Simulation summary

Calculations on the ferroelectric lithium tantalate (11-20) surface (5.1 Å thick) with PBE (remark: doubtful: it includes the strain energy of another functional's geometry) yield a γ_surf of 1.0 J/m2. Calculations on the ordered Mg₀.₅Zn₀.₅O (110) surface (P4/mmm, tetragonal) (6.4 Å thick) with vdW-DF-C09 yield a γ_surf of 1.2 J/m2. Calculations on the SrCaSi (100) surface (Pnma, orthorhombic) (8.1 Å thick) with PBE yield a γ_surf of 0.6 J/m2. With PBEsol, we obtain for the La₂YLuO₆ (11-20) surface (P3m1, trigonal) (3.8 Å thick) a γ_surf of 1.0 J/m2. With EAM (force field), we obtain for the B2 TaW (110) surface (11.5 Å thick) a γ_surf of 2.2 J/m2. Experiment gives SrF2 (fluorite, Fm-3m) a surface energy of 0.26 J/m² (controlled cleavage). With PET-MAD-S 1.6+D3(BJ) (machine-learned potential), we obtain for the strontium fluoride (010) surface (Pnma, orthorhombic) (7.5 Å thick) a γ_surf of 0.8 J/m2. Calculations on the NiAs-type chromium antimonide (10-10) surface (3.5 Å thick) with PET-OMat-S (machine-learned potential) yield a γ_surf of 0.9 J/m2. Calculations on the Te₅Se (100) surface (P2, monoclinic) (5.8 Å thick) with rSCAN (remark: doubtful: it includes the strain energy of another functional's geometry) yield a γ_surf of 0.4 J/m2. Calculations on the (010) surface of W2MoGe2Si4 (Imm2) (9.8 Å film) with PBE yield a γ_surf of 2.2 J/m2. Calculations on the ordered Sc₀.₅Al₀.₅N (001) surface (I4₁/amd, tetragonal) (6.3 Å thick) with WC (remark: doubtful: it includes the strain energy of another functional's geometry) yield a γ_surf of 1.5 J/m2. Calculations on the alpha-cesium chloride (110) surface (Pm-3m, cubic) (14.4 Å thick) with LDA (remark: doubtful: it includes the strain energy of another functional's geometry) yield a γ_surf of 0.3 J/m2. With PBE, we obtain for the (110) surface of chalcopyrite CuGaS2 (I-42d) (7.6 Å film) a γ_surf of 0.4 J/m2. With SevenNet-0 (machine-learned potential), we obtain for the Ni₂In₃ (0001) surface (P-3m1, trigonal) (10.6 Å thick) a γ_surf of 0.6 J/m2. With SevenNet-l3i5 (machine-learned potential), we obtain for the ThCr2Si2-type Ba122 (100) surface (9.8 Å thick) a γ_surf of 0.8 J/m2. Calculations on the ordered Cd₀.₅Zn₀.₅S (11-20) surface (R3m, rhombohedral) (3.9 Å thick) with PET-OMAD-S (machine-learned potential) yield a γ_surf of 0.3 J/m2. Calculations on the ordered Ge₀.₅Sn₀.₅S₀.₅Se₀.₅ (11-20) surface (R3m, rhombohedral) (8.0 Å thick) with PET-MAD-S 1.6 (machine-learned potential) yield a γ_surf of 0.3 J/m2.